DFT results

1. Au2Sb (Cmcm, #63): DFT (r2SCAN) Fermi-level DOS projected onto Au 5d orbitals (per eV per Au atom) 0.11, Fermi-level DOS projected onto Sb 5s orbitals (per eV per Sb atom) 0.036, Fermi-level DOS projected onto Sb 5p orbitals (per eV per Sb atom) 0.62
2. ordered Sr0.5Ca0.5Sn3 (R-3m, #166): DFT (r2SCAN) absolute value of eQV_zz/h at the calcium nucleus 0.231 MHz, highest nuclear quadrupole resonance frequency of calcium 0.050 MHz
3. Ag2ScSr (P4/mmm, #123): DFT (r2SCAN) N(EF) 0.90 per eV per atom
4. Au2RhCa8 (C2/m, #12): DFT (r2SCAN) rhodium electric field gradient (Vzz) -4.32 ×10²¹ V/m², EFG asymmetry (Rh) 0.46